First-principles data

SevenNet-0 (machine-learned potential) gives substitutional indium on the copper site in copper(I) tetracyanoborate (CuBC<sub>4</sub>N<sub>4</sub>) (P-43m) (1 in 4) a substitution energy of -1.14 eV.
LDA gives Br substituting for P in chalcopyrite ZnSnP2 (I-42d) (1 in 16) a substitution energy of 0.84 eV.
PET-OMat-S (machine-learned potential) predicts that Zn substituting for Ga in wurtzite GaP (P63mc) (1 in 18) has a substitution energy of 0.51 eV.
r2SCAN+rVV10 gives Sb substituting for Te (site 1 of 2) in In4Te2SeS (R3m) (1 in 8) a substitution energy of 1.48 eV.
r2SCAN predicts that substitutional tin on the aluminum site in hexagonal caesium tetrafluoroaluminate (1 in 6) (remark: doubtful: two programs disagree under PBEsol) has a substitution energy of 6.91 eV.
PBEsol gives Si substituting for Ge in chalcopyrite CdGeAs2 (I-42d) (1 in 8) a substitution energy of -0.17 eV.
LDA gives substitutional magnesium on the manganese site in AlMn<sub>2</sub> (I4/mmm) (1 in 18) (remark: doubtful: it includes the strain energy of another functional's geometry) a substitution energy of 2.45 eV.
r2SCAN predicts that substitutional chlorine on the nitrogen site in γ′-tetracobalt nitride (1 in 8) (remark: doubtful: it includes the strain energy of another functional's geometry) has a substitution energy of 2.35 eV.
SevenNet-l3i5 (machine-learned potential) predicts that substitutional hafnium on the titanium site in AuRuTi<sub>2</sub> (P4/mmm) (1 in 16) has a substitution energy of -0.09 eV.
r2SCAN+SOC predicts that Cu substituting for Nb in rock-salt NbC (Fm-3m) (1 in 16) has a substitution energy of 4.77 eV.
HSE06 gives Cd substituting for Ag in NbPd9Ag2 (P4/mmm) (1 in 4) a substitution energy of -1.20 eV.
LDA predicts that substitutional iridium on the germanium site in rutile germanium oxide (1 in 16) (remark: doubtful: it includes the strain energy of another functional's geometry) has a substitution energy of 3.31 eV.
HSE06 gives substitutional aluminum on the germanium site (site 2 of 2) in Ge<sub>2</sub>Sb<sub>4</sub>S<sub>3</sub>Te<sub>5</sub> (Cm) (1 in 6) (remark: doubtful: it includes the strain energy of another functional's geometry) a substitution energy of -0.97 eV.
r2SCAN predicts that substitutional carbon on the boron site (site 4 of 4) in CrW<sub>3</sub>B<sub>4</sub> (P1) (1 in 16) has a substitution energy of 2.34 eV.
PET-OMat-S (machine-learned potential) gives substitutional phosphorus on the sulfur site in WC-type hafnium monosulfide (1 in 18) a substitution energy of 0.29 eV.
MACE-MPA-0 (machine-learned potential) gives substitutional boron on the zinc site in ZnBeS<sub>2</sub> (I-42d) (1 in 8) a substitution energy of 2.42 eV.